Calculated properties

At the PBEsol on r2SCAN+rVV10 geometries level, the 8-formula-unit SrTiO₃ perovskite supercell with 6 Pb substituted for Sr (one quasi-random atomic arrangement, vanishing stress tensor, symmetry P4mm, pseudo-cubic axes a, b, c from shortest to longest) (remark: not checked against measurements) shows an average Born effective charge of Ti along the a axis of 6.45 e, a mean Born charge of titanium in the b direction of 6.45 e, a ⟨Z*_cc⟩ of Ti of 5.37 e, an average Born effective charge of O along the a axis of -3.30 e, a mean Born charge of oxygen in the b direction of -3.30 e and a ⟨Z*_cc⟩ of O of -2.90 e.
At the PBEsol on r2SCAN+rVV10 geometries level, (Ba, Zr) co-substituted perovskite CaTiO₃ (1 Ba on Ca sites and 1 Zr on Ti sites per 8 formula units) (space group P1, single quasi-random configuration, relaxed stress-free cell, referred to pseudocubic axes a ≤ b ≤ c) (remark: not checked against measurements) shows an average Born effective charge of Ti along the a axis of 6.56 e, a mean Born charge of titanium in the b direction of 6.03 e, a ⟨Z*_cc⟩ of Ti of 5.78 e, an average Born effective charge of Zr along the a axis of 6.23 e, a mean Born charge of zirconium in the b direction of 6.33 e and a ⟨Z*_cc⟩ of Zr of 6.21 e.
According to PBEsol on r2SCAN+rVV10 geometries, (Er, Ta) co-doped anatase TiO₂ (1 Er_Ti + 1 Ta_Ti in 16 f.u.) (most stable arrangement identified, P1 cell fully relaxed at 0 GPa, ideal anatase axis convention with a ≤ b) (remark: not checked against measurements) has an average Born effective charge of Ti along the a axis of 6.35 e, a mean Born charge of titanium in the b direction of 6.35 e, a ⟨Z*_cc⟩ of Ti of 5.58 e, an average Born effective charge of Ta along the a axis of 7.62 e, a mean Born charge of tantalum in the b direction of 8.20 e and a ⟨Z*_cc⟩ of Ta of 6.57 e.
According to PBEsol on r2SCAN+rVV10 geometries, perovskite BaTiO3 with 4 Pb for Ba in 8 formula units (one quasi-random cell, stress-free, space group P42mc, pseudocubic axes a ≤ b ≤ c) (remark: not checked against measurements) has an average Born effective charge of Ti along the a axis of 6.54 e, a mean Born charge of titanium in the b direction of 6.54 e, a ⟨Z*_cc⟩ of Ti of 5.25 e, an average Born effective charge of O along the a axis of -3.25 e, a mean Born charge of oxygen in the b direction of -3.25 e and a ⟨Z*_cc⟩ of O of -2.83 e.
According to PBEsol on r2SCAN+rVV10 geometries, an anatase TiO₂ supercell of 16 formula units with 1 Y and 1 V substituting for Ti (most stable arrangement identified, P1 cell fully relaxed at 0 GPa, ideal anatase axis convention with a ≤ b) (remark: not checked against measurements) has an average Born effective charge of Ti along the a axis of 6.24 e, a mean Born charge of titanium in the b direction of 6.32 e, a ⟨Z*_cc⟩ of Ti of 5.57 e, an average Born effective charge of V along the a axis of 5.75 e, a mean Born charge of vanadium in the b direction of 6.79 e and a ⟨Z*_cc⟩ of V of 6.14 e.
At the PBEsol on r2SCAN+rVV10 geometries level, anatase TiO2 with 1 In for Ti and 1 Ta for Ti in 16 formula units (lowest arrangement found, stress-free, space group Pm, the ideal anatase cell's axes a ≤ b) (remark: not checked against measurements) shows an average Born effective charge of Ti along the a axis of 6.45 e, a mean Born charge of titanium in the b direction of 6.48 e, a ⟨Z*_cc⟩ of Ti of 5.55 e, an average Born effective charge of In along the a axis of 3.88 e, a mean Born charge of indium in the b direction of 3.75 e and a ⟨Z*_cc⟩ of In of 3.97 e.
According to PBEsol on r2SCAN+rVV10 geometries, (Nd, Al) co-substituted perovskite BaTiO₃ (4 Nd on Ba sites and 4 Al on Ti sites per 8 formula units) (Cc (No. 9), one stress-free SQS cell, pseudocubic setting with a ≤ b ≤ c) (remark: not checked against measurements) has an average Born effective charge of Ti along the a axis of 6.25 e, a mean Born charge of titanium in the b direction of 6.25 e, a ⟨Z*_cc⟩ of Ti of 6.07 e, an average Born effective charge of Al along the a axis of 3.45 e, a mean Born charge of aluminum in the b direction of 3.45 e and a ⟨Z*_cc⟩ of Al of 3.43 e.